DFT results

According to r2SCAN meta-GGA, NbHf2TaSi4 (Pmmm) has a D_calc of 9.367 g/cm^3, a mean distance to the closest neighbouring atom of 2.631 Å, an a of 3.700 Å, a unit-cell edge length b of 4.697 Å, a c-axis length of 7.579 Å and an average Nb-site bond length (4 nearest neighbors) of 2.616 Å. At the HSE06 hybrid DFT level, Co3Mn4Ni (P4/mmm, tetragonal) shows a net magnetic moment μ of 2.45 μB per atom. According to GGA-PBEsol, Hf2O6PbSr (Imm2, orthorhombic) (under biaxial strain of -0.75% in the (100) plane) has an atomic volume of 13.4 Å3/atom. At the r2SCAN meta-GGA level, O4SbV (Cmc2_1, orthorhombic) (remark: doubtful) shows a harmonic mean of the directional hole effective masses of 2.522 m_0. At the GGA-PBEsol level, AsHgSr (P-6m2, hexagonal) (using the SrAuAs cell parameters) shows an elastic constant C44 of 33.80 GPa. At the r2SCAN+D3(BJ) level, Cl8Ge3 (F-43c, cubic) (at p = 4 GPa) shows a theoretical band-gap energy of 4.19 eV. At the r2SCAN meta-GGA level, Mn3P (I-4, tetragonal) shows a net magnetic moment μ of 2.35 μB per atom. At the LC-ωPBE level, ZnSe (P63mc) shows a theoretical band-gap energy of 6.90 eV. Experiment gives ZnSe (F-43m) a band gap of 2.7 eV (bulk). According to DFT-LDA, Se4SiZn2 (Fd-3m, cubic) has a K0 of 84 GPa. According to r2SCAN+SOC, Hf3MoC4 (I4/mmm) has an atomic volume of 11.8 Å3/atom. At the TPSS level, Ni3Ti5 (P4/mmm, tetragonal) (under biaxial strain of +2.4% in the (001) plane) shows a density of states within about 0.2 eV of the Fermi energy of 1.082 states/eV per atom. According to PBEsol+DMFT, AgAl2Cu3Ni2 (R3m, rhombohedral) has a largest long-lived d-shell local moment in the paramagnetic state of 0.073 Bohr magnetons, an instantaneous d-shell moment (maximum over sites) of 0.956 Bohr magnetons and a quasiparticle mass enhancement factor m*/mb of 1.194. At the rev-vdW-DF2 level, HfSnS4 (C2/m) (-3% biaxial strain in the (100) plane) shows an atomic volume of 21.9 Å3/atom. At the GGA-PBEsol level, AlGaNa2S4 (C2, monoclinic) shows an E_form of -1.05 eV per atom. At the GLLB-SC level, BiS3ScSe2Sn2 (Cm, monoclinic) (under biaxial strain of +1.2% in the (001) plane) shows a theoretical direct gap Eg,dir of 1.353 eV. According to vdW-DF2, Al2Ga4PSb5 (P3m1, trigonal) (ε_[1-100] = +0.75%, uniaxial) has an atomic volume of 30.9 Å3/atom. According to r2SCAN meta-GGA, Cu2Se5W (C2/m, monoclinic) has a density of states within about 0.4 eV of the Fermi energy of 0.446 states/eV per atom. At the GGA-PBEsol level, ZnCdGe2P2As2 (C2) (+3% shear strain between [010] and [100]) shows a theoretical band-gap energy of 0.35 eV. According to r2SCAN meta-GGA, CSi5 (P2/m, monoclinic) (under biaxial strain of -2.25% in the (001) plane) has an atomic volume of 15.9 Å3/atom. At the optPBE-vdW level, AsCdSbSn (Cc, monoclinic) shows an E_form of -0.06 eV per atom. At the EAM (force field) level, Cu8Ti3 (C2/m, monoclinic) shows an isotropic shear modulus μ (Hill approximation) of 31.21 GPa, a Young's modulus (Voigt–Reuss–Hill average) of 83.63 GPa, an isotropic Poisson ratio (VRH) of 0.340, a polycrystalline longitudinal sound velocity of 4.220 km s⁻¹, a polycrystalline shear wave velocity of 2.079 km s⁻¹ and a Debye temperature (elastic) of 290.9 K. According to HSE06 hybrid DFT, Al2N3Sc (Amm2, orthorhombic) has an a of 4.298 Å, a unit-cell edge length b of 3.408 Å, a c-axis length of 18.01 Å, a D_calc of 3.549 g/cm^3 and a mean distance to the closest neighbouring atom of 1.956 Å. At the AM05 level, BrCdClFK (Cm, monoclinic) (remark: doubtful) shows a harmonic mean of the directional hole effective masses of 3.663 m_0. According to SevenNet-0 (machine-learned potential), AlGa2LaNi4 (R-3m, rhombohedral) has an atomic volume of 15.3 Å3/atom.